Calculated properties

[r2SCAN+rVV10 with HSE06 band edges] cubic MnSe (100)/tetragonal Na3PaF8 (001) interface: E_v(MnSe) - E_v(Na3PaF8) = 5.05 eV, E_c(MnSe) - E_c(Na3PaF8) = 0.94 eV
[r2SCAN+rVV10 with HSE06 band edges] cubic GaP (100)/tetragonal CaGeN2 (001) interface: E_v(GaP) - E_v(CaGeN2) = 1.13 eV, E_c(GaP) - E_c(CaGeN2) = -0.67 eV
[r2SCAN+rVV10 with HSE06 band edges] cubic GaP (110)/orthorhombic ThSe2 (100) interface: E_v(GaP) - E_v(ThSe2) = -0.21 eV, E_c(GaP) - E_c(ThSe2) = 0.95 eV
[r2SCAN+rVV10] F-43m CdSe(110) on P-4m2 InGaAs2(112) [zincblende (110)], fit 2 (remark: not checked against measurements): E_v(CdSe) - E_v(InGaAs2) = -0.85 eV, E_c(CdSe) - E_c(InGaAs2) = -0.16 eV
[r2SCAN+rVV10 with HSE06 band edges] tetragonal ZrO2 (001)/tetragonal Cu2ZnGeSe4 (001) interface: E_v(ZrO2) - E_v(Cu2ZnGeSe4) = -4.30 eV, E_c(ZrO2) - E_c(Cu2ZnGeSe4) = 0.60 eV
[r2SCAN+rVV10 with HSE06 band edges] trigonal BaMg2As2 (0001)/tetragonal Ga2AsP (100) [zincblende (110)] interface: E_v(BaMg2As2) - E_v(Ga2AsP) = -0.27 eV, E_c(BaMg2As2) - E_c(Ga2AsP) = -0.46 eV
[r2SCAN+rVV10 with HSE06 band edges] Cmc21 Rb2S3(010) on Cmc21 Ca3Ti2O7(100): E_v(Rb2S3) - E_v(Ca3Ti2O7) = 1.22 eV, E_c(Rb2S3) - E_c(Ca3Ti2O7) = -0.42 eV
[r2SCAN+rVV10 with dielectric-dependent hybrid r2SCAN band edges] tetragonal CdSnP2 (110)/tetragonal AlGaAs2 (100) [zincblende (110)] interface (remark: not checked against measurements): E_v(CdSnP2) - E_v(AlGaAs2) = -0.03 eV, E_c(CdSnP2) - E_c(AlGaAs2) = -0.60 eV
[r2SCAN+rVV10 with HSE06 band edges] tetragonal SrAu2O4 (110)/hexagonal BN (0001) interface: E_v(SrAu2O4) - E_v(BN) = 0.10 eV, E_c(SrAu2O4) - E_c(BN) = -2.29 eV
[r2SCAN+rVV10 with HSE06 band edges] orthorhombic P2O5 (100)/cubic PbSe (110) interface: E_v(P2O5) - E_v(PbSe) = -6.25 eV
[r2SCAN+rVV10 with dielectric-dependent hybrid r2SCAN band edges] hexagonal InN (10-10)/hexagonal AlN (10-10) interface (remark: this method missed its lab check): E_v(InN) - E_v(AlN) = 1.67 eV, E_c(InN) - E_c(AlN) = -4.25 eV; vs observed: the interface of AlN with InN: valence band offset 1.71 eV (in size, along [0001]), conduction band offset 4 eV (AlN's edge is the higher, derived from XPS valence band offset, type-I)
[r2SCAN+rVV10 with HSE06 band edges] I-42d ZnSiAs2(110) on F-43m ZnS(110) (remark: not checked against measurements): E_v(ZnSiAs2) - E_v(ZnS) = 1.61 eV, E_c(ZnSiAs2) - E_c(ZnS) = -0.10 eV
[r2SCAN+rVV10] tetragonal CuGaSe2 (101)/tetragonal MgGeP2 (101) interface, lattice match 2 (remark: this method missed its lab check): E_v(CuGaSe2) - E_v(MgGeP2) = 0.22 eV, E_c(CuGaSe2) - E_c(MgGeP2) = -0.89 eV
[r2SCAN+rVV10 with HSE06 band edges] I-42d ZnSnAs2(110) on P-4m2 AlInAs2(100) [zincblende (110)] (remark: not checked against measurements): E_v(ZnSnAs2) - E_v(AlInAs2) = 0.31 eV, E_c(ZnSnAs2) - E_c(AlInAs2) = -0.45 eV
[r2SCAN+rVV10 with HSE06 band edges] cubic BAs (111)B/rhombohedral RbHoS2 (0001) interface (remark: 4f levels left out): E_v(BAs) - E_v(RbHoS2) = 0.43 eV, E_c(BAs) - E_c(RbHoS2) = -0.97 eV
[r2SCAN+rVV10 with HSE06 band edges] R-3m Ba3Nb2O8(01-12) on Pbam Ca2SnO4(010): E_v(Ba3Nb2O8) - E_v(Ca2SnO4) = -0.33 eV, E_c(Ba3Nb2O8) - E_c(Ca2SnO4) = 1.39 eV
[r2SCAN+rVV10 with HSE06 band edges] trigonal Si3N4 (10-10)/tetragonal CdZnTe2 (100) [zincblende (110)] interface: E_v(Si3N4) - E_v(CdZnTe2) = -1.35 eV, E_c(Si3N4) - E_c(CdZnTe2) = 3.26 eV
[r2SCAN+rVV10 with HSE06 band edges] rhombohedral InSe (0001)/trigonal AgScSe2 (0001) interface: E_v(InSe) - E_v(AgScSe2) = -1.50 eV, E_c(InSe) - E_c(AgScSe2) = -1.73 eV
[r2SCAN+rVV10 with HSE06 band edges] P42/mnm MgF2(110) on Pnma YCuS2(100): E_v(MgF2) - E_v(YCuS2) = -5.40 eV, E_c(MgF2) - E_c(YCuS2) = 1.58 eV
[r2SCAN+rVV10 with dielectric-dependent hybrid r2SCAN band edges] F-43m ZnSe(110) on P-4m2 InGaP2(112) [zincblende (110)], fit 2 (remark: not checked against measurements): E_v(ZnSe) - E_v(InGaP2) = -0.74 eV, E_c(ZnSe) - E_c(InGaP2) = 0.11 eV
[r2SCAN+rVV10 with HSE06 band edges] monoclinic BaBiO3 (001)/cubic Rb2Te (111) interface: E_v(BaBiO3) - E_v(Rb2Te) = 0.49 eV, E_c(BaBiO3) - E_c(Rb2Te) = -1.44 eV
[r2SCAN+rVV10 with HSE06 band edges] orthorhombic YCuS2 (100)/cubic KCl (100) interface: E_v(YCuS2) - E_v(KCl) = 2.45 eV, E_c(YCuS2) - E_c(KCl) = -1.49 eV
[r2SCAN+rVV10 with HSE06 band edges] tetragonal ZrSiO4 (110)/tetragonal Ca4As2O (001) interface: E_v(ZrSiO4) - E_v(Ca4As2O) = -4.82 eV, E_c(ZrSiO4) - E_c(Ca4As2O) = -0.19 eV
[HSE06] cubic Si (110)/tetragonal ZnGeAs2 (110) interface (remark: not checked against measurements): E_v(Si) - E_v(ZnGeAs2) = -0.29 eV, E_c(Si) - E_c(ZnGeAs2) = -0.21 eV
[r2SCAN+rVV10 with dielectric-dependent hybrid r2SCAN band edges] tetragonal AlInP2 (001) [zincblende (100)]/tetragonal MgGeP2 (001) interface, lattice match 2 (remark: not checked against measurements): E_v(AlInP2) - E_v(MgGeP2) = 0.02 eV, E_c(AlInP2) - E_c(MgGeP2) = 0.13 eV
[r2SCAN+rVV10 with dielectric-dependent hybrid r2SCAN band edges] cubic CdTe (110)/cubic GaAs (110) interface (remark: this method missed its lab check): E_v(CdTe) - E_v(GaAs) = -0.54 eV, E_c(CdTe) - E_c(GaAs) = -0.28 eV; vs observed: the interface of GaAs with CdTe: valence band offset 0.21 eV (in size, (110) face, crystalline CdTe on cleaved GaAs(110), photoemission), conduction band offset 0.13 eV (GaAs's edge is the higher, (110) face, crystalline CdTe on cleaved GaAs(110), photoemission)
[r2SCAN+rVV10 with HSE06 band edges] orthorhombic Bi2Al4O9 (010)/cubic AlP (110) interface: E_v(Bi2Al4O9) - E_v(AlP) = -1.41 eV, E_c(Bi2Al4O9) - E_c(AlP) = 0.19 eV
[r2SCAN+rVV10 with HSE06 band edges] tetragonal ZnSnAs2 (100)/tetragonal ZnGeAs2 (100) interface, lattice match 3 (remark: not checked against measurements): E_v(ZnSnAs2) - E_v(ZnGeAs2) = -0.01 eV, E_c(ZnSnAs2) - E_c(ZnGeAs2) = -0.38 eV
[r2SCAN+rVV10 with HSE06 band edges] hexagonal ZnO (0001)A/cubic BP (111)B interface: E_v(ZnO) - E_v(BP) = -2.40 eV, E_c(ZnO) - E_c(BP) = -1.83 eV
[r2SCAN+rVV10 with HSE06 band edges] P21/c Ca3WO6(10-1) on F-43m InSb(110): E_v(Ca3WO6) - E_v(InSb) = -3.61 eV, E_c(Ca3WO6) - E_c(InSb) = 0.92 eV
[r2SCAN+rVV10 with HSE06 band edges] monoclinic ZrS3 (001)/cubic InAs (110) interface: E_v(ZrS3) - E_v(InAs) = -1.34 eV, E_c(ZrS3) - E_c(InAs) = 0.34 eV
[r2SCAN+rVV10 with HSE06 band edges] tetragonal CuAlSe2 (110)/cubic ZnS (110) interface: E_v(CuAlSe2) - E_v(ZnS) = 1.08 eV